Calculated properties

formula, symmetry, method, remark, enthalpy of formation [eV per atom], observed
PbCa, "P4/mmm, no. 123", HSE06, doubtful: it includes the strain energy of another functional's geometry, -0.57, formation enthalpy = -119.66 kJ/mol (298 K)
Sc4BBr3Cl2, "C2/m, no. 12", MACE-MPA-0 (machine-learned potential), -, -1.58, -
IrRh3P8, P1, r2SCAN, -, -0.76, -
Hf3ZrO2, Imma, HSE06, -, -1.73, -
ordered Mg0.4Cd0.6S0.8Te0.2, "I-4m2, no. 119", r2SCAN, -, -1.08, -
NaLiCuAs, Ama2, PET-MAD-S 1.6 (machine-learned potential), -, -0.49, -
ordered Al1.5Ga2.5C3, "Pm, no. 6", LDA, doubtful: it includes the strain energy of another functional's geometry, 0.32, -
Ga3ZnCo4, "P4/mmm, no. 123", PBEsol, -, -0.28, -
AlPtCoMn, "F-43m, no. 216", r2SCAN, -, -0.74, -
SrMg4, I4/m, vdW-DF-cx, doubtful: it includes the strain energy of another functional's geometry, -0.03, -
Zn8Au3, "C2/m, no. 12", BLYP, doubtful: it includes the strain energy of another functional's geometry, -0.09, -
ordered Ba0.25Ca0.75Se, "Imma, no. 74", PET-OMat-S (machine-learned potential), -, -1.96, -